Formula  Space group  System  Functional  Remark  Result
cubic holmium palladium sulfide HoPd3S4  #223  -  r2SCAN meta-GGA  -  bulk modulus B0 118 GPa
orthorhombic titanium germanide Ti2Ge3 (101)  #64  -  r2SCAN meta-GGA  -  r2SCAN energy change on adsorption of H2 without dissociation -0.37 eV
tetragonal copper beryllium gallium sulfide CuBe2GaS4 (102)  #121  -  r2SCAN meta-GGA  -  surface energy γ 0.62 J m-2
monoclinic ordered ZnSn0.5Ge0.5N2  #7  -  PET-OMat, on slabs that it relaxed and DFT didn't  -  Wulff-averaged surface energy from slabs optimized solely with a machine-learned force field 1.53 J m-2; area fraction of the dominant facet family in the Wulff shape (slabs relaxed by MLIP only) 21 %; flatness of the equilibrium crystal shape from slabs relaxed only with a machine-learned interatomic potential 1.064; elongation ratio of the Wulff construction (ML-potential-relaxed slabs, no DFT relaxation) 1.15; ECS sphericity from surface slabs optimised with an ML potential alone 0.95
tetragonal Cu2MgSiTe4 (001)  #121  -  DFT (PBEsol)  -  IP 4.75 eV
ZrTa2Pd9  I4/mmm  (114) surface  r2SCAN meta-GGA  -  surface energy γ 2.10 J m-2
orthorhombic CdAlSbS  #29  -  HSE06 hybrid DFT  -  calculated minimum direct band gap 1.93 eV
CrCoP  Pnma  -  r2SCAN meta-GGA  the magnetic order is undecided  net spin moment 0.47 μB/atom